We ran DFT (r2SCAN) on monoclinic Ni4RhCu3 [P2/c] and found that its N(EF) is 0.84 per eV per atom.